We ran r²SCAN ΔSCF on the complex formed by F at the O position and an O monovacancy (FO–VO) in wurtzite BeO (space group #186) (charge -1, atom: O with 3 Be at 1.57 to 1.58 Å, 2.6 Å from the defect) (remark: such values missed their lab check) and found that its binding-energy shift of the O 1s photoemission peak from its position in the defect-free material is -1.70 eV, its initial-state contribution to the O 1s core-level shift relative to the perfect crystal is -1.68 eV and its ΔE<sub>B</sub>(O 1s) due to final-state effects (vs. the pristine host) is -0.02 eV. When an O atom (bonded to 3 Hf at 1.96 to 2.07 Å; 1.5 Å from the defect's centre; 2.2 Å into the amorphous HfO2 from the SiO2/HfO2 interface nearest the channel's upper face) at an O vacancy (charge +2; 1.6 Å into the amorphous HfO2 from the SiO2/HfO2 interface nearest the channel's upper face) in a stack of HfO2/SiO2 on Si(001) is calculated with PBEsol ΔSCF on HSE06 geometries (remark: atoms' shifts narrowly missed their lab check; one small model of the interface; includes a wider rearrangement of the stack; atoms move off their sites; the defect has rebonded away from its first site; a final state kept from drawing electrons into an empty level; includes this model's interface dipole; not converged with the cell's size), the O 1s core-level shift relative to the mean binding energy inside the defect-free amorphous SiO<sub>2</sub> on the channel's upper face is -0.90 eV and the ΔE<sub>IS</sub>(O 1s) relative to the mean line in defect-free amorphous SiO<sub>2</sub> on the channel's upper face is 0.18 eV.